Formula & Case & Functional & Remark & Result \\
\hline
SiO₂ on the (001) surface of relaxed Si₀.₅Ge₀.₅ & model's 39 Si atoms bonded to two Ge and two Si in the Si0.5Ge0.5 in a stack & PBEsol on HSE06 geometries & atoms' shifts narrowly missed their lab check; one small model of the interface; the alloy is an ordered stand-in; the frozen core made Si's shifts 12% too large in test molecules & average Si 2p binding-energy shift in the initial-state approximation, referenced to the mean of the silicon atoms inside the Si₀.₅Ge₀.₅ -0.01 eV; minimum Si 2p binding-energy shift in the initial-state approximation, referenced to the mean line inside the Si₀.₅Ge₀.₅ -0.25 eV; maximum initial-state Si 2p binding energy shift relative to the average line inside the Si₀.₅Ge₀.₅ 0.20 eV \\
amorphous HfO₂ on an amorphous SiO₂ substrate & model's 35 Si atoms bonded to four O in the amorphous SiO2 in a stack & PBEsol on HSE06 geometries & atoms' shifts narrowly missed their lab check; one small model of the interface; the frozen core made Si's shifts 12% too large in test molecules & ⟨ΔEB⟩ of Si 2p (initial state, zero at the mean line inside the amorphous SiO₂) -0.02 eV; minimum Si 2p binding-energy shift in the initial-state approximation, referenced to the mean line inside the amorphous SiO₂ layer -0.61 eV; highest initial-state Si 2p CLS from the average line in the interior of the amorphous SiO₂ 0.54 eV \\
Si(001)/SiO₂/HfO₂ stack & model's 80 Si atoms bonded to four Si in the Si in a stack & PBEsol on HSE06 geometries & atoms' shifts narrowly missed their lab check; one small model of the interface; the frozen core made Si's shifts 12% too large in test molecules & mean Si 2p chemical shift (initial state) from the average binding energy in the bulk-like Si region -0.05 eV; minimum initial-state Si 2p core-level shift relative to the mean line inside the Si -0.56 eV; Si 2p ΔBE_max (initial state, vs. Si-interior mean) 0.17 eV \\
(001)Si/SiO₂ structure (model no. 2) & model's 110 Si atoms bonded to four Si in the Si in a stack & PBEsol on HSE06 geometries & atoms' shifts narrowly missed their lab check; one small model of the interface; the frozen core made Si's shifts 12% too large in test molecules & mean Si 2p chemical shift (initial state) from the average binding energy in the bulk-like Si region -0.01 eV; minimum initial-state Si 2p core-level shift relative to the mean line inside the Si -0.39 eV; Si 2p ΔBE_max (initial state, vs. Si-interior mean) 0.36 eV \\
nitrided SiO₂/4H-SiC (polar faces) & model's 22 Si atoms bonded to four O in the amorphous SiO2 in a stack & PBEsol on HSE06 geometries & atoms' shifts narrowly missed their lab check; one small model of the interface; the frozen core made Si's shifts 12% too large in test molecules; includes this model's interface dipole & mean initial-state Si 2p binding-energy shift (relative to the mean line inside the 4H-SiC) 0.94 eV; lowest initial-state Si 2p binding-energy shift (relative to the mean line inside the 4H-SiC) 0.54 eV; highest initial-state Si 2p binding-energy shift (relative to the mean line inside the 4H-SiC) 1.40 eV \\
HfO₂/SiO₂/strained-Si₀.₇₅Ge₀.₂₅(001) stack (Si in-plane lattice parameter) & model's 8 Si atoms bonded to two Ge and two Si in the Si0.75Ge0.25 in a stack & PBEsol on HSE06 geometries & atoms' shifts narrowly missed their lab check; one small model of the interface; the alloy is an ordered stand-in; the frozen core made Si's shifts 12% too large in test molecules & average Si 2p binding-energy shift in the initial-state approximation, referenced to the mean of the silicon atoms inside the Si₀.₇₅Ge₀.₂₅ 0.00 eV; minimum Si 2p binding-energy shift in the initial-state approximation, referenced to the mean line inside the Si₀.₇₅Ge₀.₂₅ -0.15 eV; maximum initial-state Si 2p binding energy shift relative to the average line inside the Si₀.₇₅Ge₀.₂₅ 0.11 eV \\
Si₂N₂O on (001)-oriented Si & model's 2 Si atoms bonded to three Si and one H in the Si in a stack & PBEsol on HSE06 geometries & atoms' shifts narrowly missed their lab check; one small model of the interface; the frozen core made Si's shifts 12% too large in test molecules & mean Si 2p chemical shift (initial state) from the average binding energy in the bulk-like Si region -0.02 eV; minimum initial-state Si 2p core-level shift relative to the mean line inside the Si -0.04 eV; Si 2p ΔBE_max (initial state, vs. Si-interior mean) 0.00 eV \\
Si₄O₅N₂ on (001)-oriented Si & model's 2 Si atoms bonded to two N, one H and one O in the amorphous Si4O5N2 in a stack & PBEsol on HSE06 geometries & atoms' shifts narrowly missed their lab check; one small model of the interface; the frozen core made Si's shifts 12% too large in test molecules; includes this model's interface dipole & mean Si 2p chemical shift (initial state) from the average binding energy in the bulk-like Si region 0.97 eV; minimum initial-state Si 2p core-level shift relative to the mean line inside the Si 0.93 eV; Si 2p ΔBE_max (initial state, vs. Si-interior mean) 1.01 eV \\